Simulation summary

PH₃ on the Ni/Si-terminated NiSi(010) surface (b < a < c setting) / RPBE//rev-vdW-DF2 (remark: the same calculation in rev-vdW-DF2 missed its lab check) / chemisorption or physisorption energy (negative if bound) -0.51 eV
Al/Ni-terminated NiAl(110) surface with adsorbed Al(N(CH₃)₂)2Cl / optB88-vdW//rev-vdW-DF2 (remark: the same calculation in rev-vdW-DF2 missed its lab check) / chemisorption or physisorption energy (negative if bound) -2.78 eV / formation energy E_f with respect to solid aluminum and gaseous CH₄, NH₃, HCl and H₂ -0.92 eV
adsorbed O₂ on Al-terminated RuAl(100) / r2SCAN+rVV10//rev-vdW-DF2 (remark: the same calculation in rev-vdW-DF2 missed its lab check) / chemisorption or physisorption energy (negative if bound) -3.19 eV / formation energy ΔE_f with respect to gaseous H₂O and H₂ 1.78 eV
adsorbed SiCl₂ on Si-terminated NbSi₂(101̄2) / optB88-vdW//rev-vdW-DF2 (remark: the same calculation in rev-vdW-DF2 missed its lab check) / chemisorption or physisorption energy (negative if bound) -2.02 eV / E_form (ref. HCl(g), SiH₄(g), H₂(g)) -2.27 eV
F₂ adsorbed on the β-Si₃N₄(0001) surface bearing 6.0 F and 6.0 NH groups per nm², coverage 0.67 per nm², intact / r2SCAN+rVV10 (remark: not checked against measurements; at best metastable, as a reacted form is lower in r2SCAN+rVV10) / E_slab+ads − E_slab − E_ads,free -0.21 eV
MoCl₅ on unpassivated, bare Co(0001), coverage 1.19 per nm², intact / rev-vdW-DF2 (remark: the same calculation in r2SCAN+rVV10 missed its lab check; at best metastable, as a reacted form is lower in r2SCAN+rVV10) / E_slab+ads − E_slab − E_ads,free -4.36 eV
Al(N(CH₃)₂)2[CH3C(NCH3)2] surface species on the Al/Sc-terminated (111) facet of Al₃Sc, Me-amd: N,N'-dimethylacetamidinate / RPBE//rev-vdW-DF2 (remark: the same calculation in rev-vdW-DF2 missed its lab check) / chemisorption or physisorption energy (negative if bound) 0.07 eV / formation energy ΔE_f with respect to solid aluminum and gaseous CH₄, NH₃ and H₂ 8.79 eV
NO adsorbed on bare β-Ga2O3(010), coverage 0.73 per nm², intact / r2SCAN+rVV10 (remark: not checked against measurements; the surface is metastable, as it has a lower form; a bond of the surface opens) / E_slab+ads − E_slab − E_ads,free -0.92 eV
EtOH adsorbed on α-cristobalite SiO2(101) with 4.9 F per nm², coverage 0.61 per nm², intact / r2SCAN+rVV10 (remark: not checked against measurements) / E_slab+ads − E_slab − E_ads,free -0.49 eV
CF₂ on anatase TiO₂(101) fluorinated to 5.2 nm⁻² terminal F plus 5.2 nm⁻² bridging F, coverage 0.86 per nm², intact / rev-vdW-DF2//r2SCAN+rVV10 (remark: not checked against measurements; at best metastable, as a reacted form is lower in r2SCAN+rVV10) / E_slab+ads − E_slab − E_ads,free -0.14 eV
MoOI on the (111) surface of molybdenum / rev-vdW-DF2 (remark: this method missed its lab check) / chemisorption or physisorption energy (negative if bound) -7.36 eV / formation energy ΔE_f with respect to solid molybdenum and gaseous HI, H₂O and H₂ -3.92 eV
adsorbed HI on amorphous Al₂O₃ at an OH coverage of 7.2 groups per nm², coverage 0.90 per nm², intact / r2SCAN+rVV10 (remark: not checked against measurements; one small patch, and a learned potential made the glass; the surface is metastable, as it has a lower form; at best metastable, as a reacted form is lower in r2SCAN+rVV10) / E_slab+ads − E_slab − E_ads,free -0.47 eV
Hf(NMe2)4 adsorbed on bare α-MoO3(010), coverage 0.77 per nm², intact / rev-vdW-DF2//r2SCAN+rVV10 (remark: not checked against measurements; the gap nearly closes, so it's sensitive to the cell and method) / E_slab+ads − E_slab − E_ads,free -1.67 eV
thiophene adsorbed on Si0.5Ge0.5(100)-(2×1), with one H on each dimer atom, coverage 0.82 per nm², intact / RPBE-D3//r2SCAN+rVV10 (remark: not checked against measurements; one random arrangement of the alloy) / E_slab+ads − E_slab − E_ads,free -0.33 eV
HiPr-amd adsorbed on Si-terminated CoSi2(111), HiPr-amd: N,N'-diisopropylacetamidine / r2SCAN+rVV10//rev-vdW-DF2 (remark: the same calculation in rev-vdW-DF2 missed its lab check) / chemisorption or physisorption energy (negative if bound) -1.76 eV / E_form (ref. CH₄(g), NH₃(g), H₂(g)) 5.84 eV
adsorbed Mo(CO)₆ on amorphous InGaZnO₄ at an OH coverage of 6.9 groups per nm², coverage 0.86 per nm², intact / HSE06-D3//r2SCAN+rVV10 (remark: not checked against measurements; one small patch, and a learned potential made the glass; the surface is metastable, as it has a lower form) / E_slab+ads − E_slab − E_ads,free -0.80 eV
HfCl₄/(2×1)-O/W(110) with half a monolayer of threefold-site O, coverage 0.88 per nm², intact / RPA@PBEsol//r2SCAN+rVV10 (remark: not checked against measurements; partly dissociated, with a bond stretched by over 18%; at best metastable, as a reacted form is lower in r2SCAN+rVV10) / E_slab+ads − E_slab − E_ads,free -1.99 eV
tmeda adsorbed on Al/Co-terminated CoAl(110), tmeda: tetramethylethylenediamine / RPBE//rev-vdW-DF2 (remark: the same calculation in rev-vdW-DF2 missed its lab check) / chemisorption or physisorption energy (negative if bound) 0.26 eV / E_form (ref. CH₄(g), NH₃(g), H₂(g)) 7.41 eV
NH3 adsorbed on Si(111), with one Cl on each top Si atom, coverage 0.87 per nm², intact / r2SCAN+rVV10 (remark: not checked against measurements) / E_slab+ads − E_slab − E_ads,free -0.13 eV
Hf(NMe2)4 adsorbed on Ge(100)-(2×1), with one Cl on each dimer atom, coverage 0.78 per nm², intact / HSE06-D3//r2SCAN+rVV10 (remark: not checked against measurements; the gap nearly closes, so it's sensitive to the cell and method; at best metastable, as a reacted form is lower in r2SCAN+rVV10) / E_slab+ads − E_slab − E_ads,free -0.65 eV
CF₂ on fluorinated m-HfO₂(001) (7.6 bridging F/nm²), coverage 0.95 per nm², intact / HSE06-D3//r2SCAN+rVV10 (remark: not checked against measurements; one of several forms of this termination; the surface is metastable, as it has a lower form; at best metastable, as a reacted form is lower in r2SCAN+rVV10) / E_slab+ads − E_slab − E_ads,free -1.28 eV
adsorbed H₂O on the Si-terminated (011) facet of PtSi (axes chosen so that b < a < c) / rev-vdW-DF2 (remark: this method missed its lab check) / chemisorption or physisorption energy (negative if bound) -0.53 eV
ZnCl₂ + bare wurtzite ZnO(101̄0) system, coverage 0.75 per nm², intact / HSE06-D3//r2SCAN+rVV10 (remark: not checked against measurements) / E_slab+ads − E_slab − E_ads,free -2.95 eV
BH3 adsorbed on Ru(10-11) / r2SCAN+rVV10//rev-vdW-DF2 (remark: the same calculation in rev-vdW-DF2 missed its lab check) / chemisorption or physisorption energy (negative if bound) -3.31 eV